Simulation summary

Task: estimate the r²SCAN molecular dynamics result for a recoiling O atom in InGaZnO4 (layered, Ga/Zn-ordered structure, axes b < a < c, bonded to 3 In and 1 Zn, 182-atom cell at 0 K, kicked along [-0.12 -1 0.98], 48° from pointing at a bonded neighbour, on a line that passes 0.6 Å from the Ga atom 4.5 Å ahead, one trajectory after a recoil of 15.7 eV) (remark: may be off, as a trajectory didn't conserve energy well).
Answer: kinetic energy of the struck atom (at 28.19 fs) 3.21 eV, kinetic energy of the struck atom (at 41.06 fs) 1.09 eV, kinetic energy of the struck atom (at 62.84 fs) 0.16 eV, kinetic energy of the struck atom (at 93.63 fs) 0.06 eV, kinetic energy of the struck atom (at 138.73 fs) 0.04 eV and kinetic energy of the struck atom (at 209.39 fs) 0.04 eV

Q: What does r²SCAN+rVV10//rev-vdW-DF2 give for the dissociation of adsorbed (CH3)2NNH2 into CH3N(CH2)NH2* and H* on Ru(0001) bearing 2.9 trimethylenemethane per nm² (1.02 nm² cell, tmm: trimethylenemethane) (remark: the same calculation in rev-vdW-DF2 missed its lab check on clean surfaces' barriers; the barrier may be too high, as the path starts above the reactants' lowest state)?
A: The activation barrier from the adsorbed reactant is 1.02 eV, the energy of the transition state relative to the gas-phase reactant is 0.15 eV and the energy of the transition state less that on the clean surface, both relative to the gas is 1.67 eV.

Q: What does PBEsol ΔSCF on r²SCAN+rVV10 geometries give for a Ru atom (bonded to 6 C, and to 4 Rh of the surface) of intact adsorbed RuCp2 on bare Rh(111) (coverage 1.01 per nm²) (remark: its lab check passed, but had no case like this; partly dissociated, with a bond stretched by over 18%; its calibration, in a metal, may not carry over; at best metastable, as a reacted form is lower; less sure for a transition metal in a compound)?
A: The core-level Ru 3d5/2 binding energy (from the Fermi level, calibrated to one measured line) is 279.75 eV.

Task: estimate the HSE06 result for O-site N near the a-Al2O3/a-InGa3Zn2O8 interface (5.2 Å into the amorphous Al2O3 from interface 1, at a site bonded to 4 Al) (remark: one site in one model; includes a wider rearrangement of the stack; not converged with the cell's size; this method missed its lab check).
Answer: transition level above valence band of amorphous InGa3Zn2O8 (+5/+3) 1.60 eV, transition level below conduction band of amorphous InGa3Zn2O8 (+5/+3) 1.26 eV, transition level above valence band of amorphous Al2O3 (+5/+3) 1.25 eV, transition level below conduction band of amorphous Al2O3 (+5/+3) 4.19 eV, transition level above valence band of amorphous InGa3Zn2O8 (+3/+1) 1.77 eV and transition level below conduction band of amorphous InGa3Zn2O8 (+3/+1) 1.09 eV

Task: estimate the rev-vdW-DF2 result for SiH3N(CH3)2 adsorbed on Si-terminated tetragonal WSi2(112) precovered with 4.8 CH3 per nm² (1.24 nm² cell) (remark: this method missed its lab check on clean surfaces).
Answer: adsorption energy (negative if bound) -0.31 eV

Q: What does r²SCAN+rVV10 give for the band of the bend of SiH bonded to three Si (4 modes per cell) at the reacting site after the step SiHCl3(g) → SiHCl2* + Cl* (at two bonded surface atoms (bare Ge and bare Ge)) on (110)-oriented silicon with hydrogen surface termination outside the reaction site (1.3 nm² cell) (remark: not checked against measurements; the product may have lower forms)?
A: The infrared intensity (per cell, field normal to the surface) is 2.9 km/mol.

Q: What does PBEsol ΔSCF on r²SCAN+rVV10 geometries give for a Hf atom (in C8H19HfO3; bonded to 3 O, and to 2 O of the surface) of the adsorbed product of the step O-Hf(OtBu)3* + H2O → O-Hf(OH)(OtBu)2* + tBuOH (earlier: Hf(OtBu)4 binds at O-H and loses OtBu as tBuOH) on hydroxylated monoclinic HfO2(-111), with 2.3 terminal OH and 2.3 bridging OH per nm² (coverage 0.76 per nm²) (remark: its lab check passed, but had no case like this; its calibration, in a metal, may not carry over; the product may have lower forms; less sure for a transition metal in a compound)?
A: The core-level Hf 4f7/2 binding energy (from the vacuum level of the adsorbate-free surface, calibrated to one measured line) is 21.02 eV.

Q: What does r2SCAN give for the hydrogen-yttrium pair (H_{i}–Y_{La}) in A-type lanthanum oxide (charge -1, Cs symmetry, local vibrational mode: the 2nd highest of 4)?
A: The harmonic wavenumber is 967 cm-1, the harmonic wavenumber (70-site cell, one k-point) is 969 cm-1 and the harmonic wavenumber (D in place of the defect's H) is 708 cm-1.

Task: estimate the r²SCAN+rVV10 result for the band of the symmetric Ru-O stretch of O bonded to Pt and Ru (one mode per cell) at the reacting site after the step RuO4 → RuO3* + O* on clean Pt(111) surface (1.1 nm² cell) (remark: not checked against measurements; the product may have lower forms).
Answer: infrared intensity (per cell, field normal to the surface) 3.7 km/mol

Task: estimate the r2SCAN result for an ordered substitutional alloy with W occupying 1/16 of the Mo sites in molybdenum (space group Im-3m) (neutral Mo15W cell of symmetry Pm-3m, in tension along [100], other stresses relaxed).
Answer: transverse strain (along [010], at 1% tensile strain) -0.2 %, transverse strain (along [010], at 2.5% tensile strain) -0.6 %, transverse strain (along [010], at 5% tensile strain) -1.2 %, transverse strain (along [010], at 7.5% tensile strain) -1.8 %, transverse strain (along [010], at 10% tensile strain) -2.4 % and transverse strain (along [010], at 12.5% tensile strain) -3.2 %

Task: estimate the ωB97X-D3(BJ) result for the gas-phase silylation Cu(dmap)2 + SiHCl3 → Cu(SiCl3)(dmap) + Hdmap (Hdmap: 1-dimethylamino-2-propanol, dmap: 1-dimethylamino-2-propoxide).
Answer: Cu-Si distance (new bond in the first product) 2.30 Å, Cu-Si Mayer bond order (new bond in the first product) 0.92, Hirshfeld charge on the Cu in the first product 0.49 e, H-O distance (new bond in the second product) 0.97 Å and H-O Mayer bond order (new bond in the second product) 0.96

Q: What does HSE06-D3(BJ)//r²SCAN+rVV10 give for a neutral Sc atom on In's site in InN(10-10) clean surface (1.61 nm² cell) (remark: r2SCAN+rVV10 missed its lab check)?
A: The segregation energy from the sixth atomic layer to the top atomic layer (negative if favourable) is 0.11 eV, the segregation energy from the sixth atomic layer to the second atomic layer (negative if favourable) is -0.14 eV, the segregation energy from the sixth atomic layer to the third atomic layer (negative if favourable) is 0.06 eV and the segregation energy from the sixth atomic layer to the fourth atomic layer (negative if favourable) is 0.01 eV.

Q: What does HISS give for oxygen vacancy (V_O) in amorphous indium gallium zinc oxide with In:Ga:Zn = 1:2:1 (remark: a learned potential made the glass; not checked against measurements)?
A: The standard deviation over sites of the transition level (+2/0) is 0.44 eV and the standard deviation over sites of the transition level (+2/0, after any downhill hop at each charge) is 0.34 eV.

Task: estimate the rev-vdW-DF2 result for a bilayer of α-In2Se3-type Al2Te3 (fourfold side down) on α-In2Se3-type Al2Te3 (fourfold side up) in AcBbA BcCaB stacking (sites lettered from the bottom, anions in capitals) (remark: not checked against measurements).
Answer: electrostatic potential step (vacuum above minus below) -18.3 mV, interlayer shear mode of rigid layers 11.7 cm-1, interlayer breathing mode of rigid layers 20.8 cm-1 and mean electrostatic potential at the upper layer's atoms minus the lower's -22.5 mV

Q: What does PBEsol ΔSCF on r²SCAN geometries give for a Ti atom (bonded to 6 N at 2.05 to 2.13 Å; 3.1 Å from the defect's centre; 2.1 Å into the electrode from the electrode's outer plane against the amorphous HfO2) at interstitial H (1.0 Å outside the electrode's outer plane against the amorphous HfO2) in a stack of pair of (001) TiN electrodes separated by amorphous HfO2 and amorphous SiO2 (stack enriched in O by 1.7 atoms/nm²) (remark: atoms' shifts narrowly missed their lab check; one small model of the interface; the stack has a lower, rebuilt form)?
A: The core-level Ti 2p3/2 binding energy (from the Fermi level, calibrated to one measured line) is 455.67 eV, the core-level Ti 2p binding-energy shift (relative to the mean line inside the electrode without the defect) is 0.10 eV, the initial-state part of the Ti 2p shift (relative to the mean line inside the electrode without the defect) is 0.16 eV and the final-state (screening) part of the Ti 2p shift (relative to the mean line inside the electrode without the defect) is -0.06 eV.

Task: estimate the r²SCAN+rVV10 result for a w-Al0.67Sc0.33N(0001) capacitor (W(110) electrodes, shorted, V = 0) (8 cation planes thick, ordered alloy with zigzag chains of the rarer cation, bcc W strained to fit the film, abrupt single-domain model, with 1/3 N removed for each outermost cation at its top interface, polarized toward the top interface, planes counted from the interface that the polarization points away from) (remark: not checked against measurements).
Answer: mean cation Bader charge in cation plane 1 2.18 e, mean cation Bader charge in cation plane 2 2.22 e, mean cation Bader charge in cation plane 3 2.23 e, mean cation Bader charge in cation plane 4 2.23 e, mean cation Bader charge in cation plane 5 2.23 e and mean cation Bader charge in cation plane 6 2.22 e

Q: What does r2SCAN give for SiGe:Be (F-43m, N_Be = 7.3×10²⁰ cm⁻³, 3.12% of Ge sites) (ordered alloy, periodic array of neutral dopants, at the undoped r2SCAN lattice, no spin-orbit coupling) (remark: not checked against measurements)?
A: The shift of the valence band edge on doping (aligned at the host's cores) is 0.171 eV, the spectral weight kept by the valence band edge is 96 %, the share of the valence band edge on Be is 3.2 %, the shift of the conduction band edge on doping (aligned at the host's cores) is 0.088 eV, the spectral weight kept by the conduction band edge is 99 % and the share of the conduction band edge on Be is 0.3 %.

Task: estimate the rev-vdW-DF2 result for the reaction CF3C(O)2CC(CF3)O* → CF3C(O)CC(CF3)O* + O* on Ir(100) (remark: this method missed its lab check).
Answer: activation barrier from the adsorbed reactant 0.26 eV

Q: What does RPBE//rev-vdW-DF2 give for a NO overlayer on Al-terminated D023-ZrAl3(110) (1.47 nm² cell) (remark: not checked against measurements; at best metastable in rev-vdW-DF2)?
A: The mean adsorption energy per adsorbate (negative if bound) (0.7 per nm²) is -2.23 eV and the mean adsorption energy per adsorbate (negative if bound) (2.7 per nm²) is -2.08 eV.

Task: estimate the r2SCAN result for the tin-nitrogen pair (Sn_{Ga}–N_{As}) in gallium arsenide (charge 0, C3v symmetry, local vibrational mode: the 2nd highest of 2) (remark: less sure, as it changed much with one k-point; may lie within the host's longitudinal optical band).
Answer: isotope shift of the harmonic wavenumber (¹⁵N in place of ¹⁴N at the defect's N) -6.0 cm-1

Task: estimate the r²SCAN+rVV10 result for the ligand transfer F* + Al(C2H5)3 → C2H5* + AlF(C2H5)2, which hands C2H5 to a top Al atom (originally bonded to 6 F) on 6-coordinate surface site on α-AlF3(01-12) (1.92 nm² cell).
Answer: Bader charge of the reacting F atom at the transition state -0.91 e and Bader charge of the reacting C atom at the transition state -0.84 e

Task: estimate the transition-state theory on rev-vdW-DF2//r²SCAN+rVV10 result for the reaction Ga(CH3)2* → GaCH3* + CH3* (decomposition of an adsorbed fragment; the group's CH3 moves to a surface In atom that is bonded to its site, and its Ga atom bonds to a surface As atom that is two bonds from its site) at two bonded surface atoms (In-CH3 and As-Ga(CH3)2) on otherwise clean InAs(110) surface (1.57 nm² cell) (remark: r2SCAN+rVV10 missed its lab check on barriers).
Answer: log10 of the rate constant of crossing the barrier in s⁻¹ (400 °C) 5.6, log10 of the rate constant of crossing the barrier in s⁻¹ (550 °C) 7.0 and log10 of the rate constant of crossing the barrier in s⁻¹ (700 °C) 7.9

Task: estimate the r2SCAN result for a Ge dangling bond (backed by two Si and one Ge) with B in place of the Ge near the interface of SiO2 on relaxed Si0.25Ge0.75(001) (1.4 Å into the Si0.25Ge0.75 from interface 1) (remark: one site in one model; the same calculation in HSE06 missed its lab check).
Answer: transition level above valence band of Si0.25Ge0.75 (0/-1) 0.41 eV

Q: What does binary-encounter-Bethe (BEB) theory on G0W0 levels//ωB97X-D3(BJ) give for gaseous Si(NMe2)3 (name: tris(dimethylamido)silicon) (remark: not checked against measurements)?
A: The electron-impact ionization rate coefficient (Maxwellian electrons, kT = 2 eV) is 1.5e-15 m³/s, the electron-impact ionization rate coefficient (Maxwellian electrons, kT = 3 eV) is 8.8e-15 m³/s, the electron-impact ionization rate coefficient (Maxwellian electrons, kT = 5 eV) is 4.7e-14 m³/s and the electron-impact ionization rate coefficient (Maxwellian electrons, kT = 10 eV) is 2.2e-13 m³/s.